Task: estimate the RPBE//rev-vdW-DF2 result for CH3O* → HCHO* + H* on Co(0001).
Answer: activation energy from the adsorbed reactant 1.06 eV

Task: estimate the r²SCAN+rVV10//rev-vdW-DF2 result for HF* → F* + H* on F-precovered Mo(321) (10.8 F atoms/nm²) (simulation cell of 1.11 nm² in the surface plane) (remark: the same calculation in rev-vdW-DF2 missed its lab check on clean surfaces' barriers; the barrier may be too high, as the path starts above the reactants' lowest state).
Answer: activation energy from the adsorbed reactant 0.65 eV, Ea of the reverse step, with the products adsorbed apart as the reference 1.56 eV and energy of the activated complex relative to the reactant in the gas phase 0.31 eV

Q: What does ωB97M-V/C-PCM//B3LYP-D4 give for neutral Ge–Si bond hydrolysis in Ge(GeH3)(SiH3)(OH)–SiH3 (SiGe cluster model) in water (3 additional explicit water molecules, pure water, direct pathway without an adduct) (remark: this method missed its lab check; ωB97M-V's barriers for Ge and SiGe are far above those from measured etch rates)?
A: The ΔG‡(25 °C, largest rise from reactants or any earlier minimum) is 169.8 kJ/mol and the decadic logarithm of the Eyring–Polanyi rate per bond in s⁻¹ at 25 °C in neat water is -17.0.

Q: What does rev-vdW-DF2 give for cyclo[CH(SiCl)CHCHCHCH](ads) → Cp(ads) + SiCl(ads) on the mixed Ru/Si-terminated (110) surface of CsCl-structured RuSi (remark: not checked against measurements)?
A: The reaction energy E_rxn, non-interacting separate adsorbates is 0.47 eV.

Q: What does optB88-vdW//rev-vdW-DF2 give for N2(ads) on the mixed Si–Ti termination of C54-TiSi2(131) (unit cell edges a < b < c) (remark: the same calculation in rev-vdW-DF2 missed its lab check on binding energies)?
A: The adsorption free energy in the harmonic approximation at 200 °C and 10 Pa is 0.36 eV, the adsorption free energy in the harmonic approximation at 300 °C and 10 Pa is 0.60 eV and the adsorption free energy in the harmonic approximation at 400 °C and 10 Pa is 0.84 eV.

Task: estimate the harmonic transition-state theory on rev-vdW-DF2 result for the reaction of adsorbed Ru(C2H5)Cl3 with adsorbed H to form adsorbed RuCl3 and adsorbed C2H6 on the Al-terminated (100) facet of RuAl (remark: this method missed its lab check on barriers; a bond is so stretched that an adsorbate may be little more than its pieces).
Answer: log10 of the reverse rate constant in s⁻¹ at 300 °C, per site at unit coverages 8.7

Q: What does PBEsol on rescaled r²SCAN geometries give for interstitial H in Mo3Si in Pm-3n (most stable site, H taken from H2 gas) (remark: not checked against measurements)?
A: The energy of solution ΔE_sol (ZPE not included) is 0.86 eV and the zero-point-corrected dissolution energy (zero-point term from r²SCAN) is 1.00 eV.

Task: estimate the LAK result for C15 LuRh2 in Fd-3m (r2SCAN structure).
Answer: product of bulk resistivity and electron mean free path, ρ₀λ, for constant mean free path 14.9 ×10⁻¹⁶ Ω m²